Computed values

Task: estimate the r²SCAN with semicore states result for a Ga atom (bonded to 4 O at 1.78 to 1.88 Å) in amorphous multicomponent oxide with In, Ga and Zn cations in a mole ratio of 1:3:2 (defect-free, quenched sample 3) (remark: such values missed their lab check; a learned potential made the glass).
Answer: nuclear quadrupole coupling constant C_Q of ⁷¹Ga -20.6 MHz

Task: estimate the LAK on r²SCAN geometries result for a Ga atom (bonded to 5 O at 1.86 to 2.08 Å) in amorphous phase of InGaZnO4 (270 K/ps quench) (defect-free, quenched sample 1) (remark: such values missed their lab check; a learned potential made the glass).
Answer: nuclear quadrupole coupling constant C_Q of ⁷¹Ga 16.7 MHz

Q: What does scalar-relativistic PBE0 give for an isolated pair of neutral Ca and Ga atoms (lowest electronic state found, head-on collision, by centre-of-mass energy) (remark: not checked against measurements)?
A: The apsis of the collision at 1 eV is 2.171 Å, the apsis of the collision at 3 eV is 1.944 Å, the apsis of the collision at 10 eV is 1.613 Å, the apsis of the collision at 30 eV is 1.300 Å, the apsis of the collision at 100 eV is 0.996 Å and the apsis of the collision at 300 eV is 0.736 Å.

Q: What does RPBE//rev-vdW-DF2 give for the fragmentation of adsorbed Ta(CO)2 into Ta(CO) and CO adspecies on Si-terminated TaSi2(10-12) (remark: this method puts whole depositions too far uphill; the surface itself rearranges)?
A: The reaction energy at infinite separation of the adsorbed species is 0.23 eV.

Task: estimate the HSE06-D3(BJ)//r²SCAN+rVV10 result for the etch step (*Ge)2SiCl2 → the surface without it + SiCl2(g) (SiCl2 leaving; once the site has reacted with 1 Cl2; Ge in place of two of the site's Si neighbours) on Si(100)-(2×1), with one Cl on each dimer atom (1.18 nm² cell) (remark: not checked against measurements; includes the strain of a crowded layer).
Answer: ΔE to the adsorbed final state, prior to desorption 1.03 eV

Task: estimate the r2SCAN result for an additional N atom in a-WN (mean over cells) (remark: not checked against measurements; a cell of the glass isn't fully settled; a saddle's energy may be too low, if the glass itself settled; one hop may have a higher saddle; leaves out a cell with no converged saddle; exchange with the host's own atoms wasn't searched, and may be easier; a learned potential made the glass).
Answer: zero-point correction to the activation energy of permeation (from N2 gas) 0.01 eV and zero-point correction to the activation energy of diffusion -0.02 eV

Task: estimate the LDA on r²SCAN+rVV10 geometries result for the 180° (100) wall between ferroelectric domains of Pca21 orthorhombic Hf0.75Zr0.25O2 (with the tetragonal pattern reversed and the polar layers in register, cations ordered with one Zr in each 12-atom cell) (remark: not checked against measurements).
Answer: σDW 244.5 mJ/m² and Eb for moving the whole wall by one step via oxygen crossing the cation plane 56.8 mJ/m²

Q: What does DD-RSH-CAM give for interstitial Mo (Mo_i) in zinc blende gallium phosphide (space group F-43m) (remark: a lower state may be missing; this method missed its lab check)?
A: The highest stable charge state is 2 e and the q_min (lowest stable charge state) is 0.00 e.

Task: estimate the r²SCAN + Boltzmann transport with a constant relaxation time result for Mo6SnS8 Chevrel phase (r2SCAN structure) (remark: this method missed its lab check on Hall coefficients for a constant mean free path; the mean Hall coefficient's sign depends on the scattering that is assumed).
Answer: ordinary RH (B ∥ a, B → 0, 295 K) -4.82 ×10⁻¹⁰ m³/C, low-field ordinary Hall coefficient RH at 295 K for B ∥ c -1.13 ×10⁻¹⁰ m³/C and ordinary RH at 295 K (low-field limit, directional average, negative if electron-like) -3.59 ×10⁻¹⁰ m³/C

Q: What does RPBE on rescaled rev-vdW-DF2 geometries give for Cu in place of one Si atom 0.6 Å below the Co/Si-terminated CoSi(100) surface (remark: the same calculation in rev-vdW-DF2 missed its lab check on pure metals; the clean slab may be magnetic)?
A: The Cu-for-Si substitution energy vs. solid copper and silicon is 1.51 eV.

Task: estimate the r²SCAN+rVV10 result for an individual Ti atom on the (110) surface of Cu (remark: this method missed its lab check on barriers; the adatom is metastable, as it's lower once it enters or rearranges the surface).
Answer: activation energy for adatom hopping along the easiest direction 0.221 eV, Ea for hopping along the second-fastest diffusion direction 1.499 eV and activation barrier for atomic exchange between the adatom and the surface layer 0.294 eV

Q: What does rev-vdW-DF2 give for the reaction cyclo[CH(O)CH2CH2CHCHCH]* → chd* + O* on Ru(10-15) (chd: 1,3-cyclohexadiene) (remark: not checked against measurements)?
A: The reaction energy at infinite separation of the adsorbed species is -1.32 eV.